Simulation summary

| formula | functional | ΔE‡ from the separately adsorbed reactants [eV] |
|---|---|---|
| conversion of adsorbed BH3 and adsorbed iodine into adsorbed BH2 and adsorbed HI on Mo(321) | RPBE//rev-vdW-DF2 | 2.55 |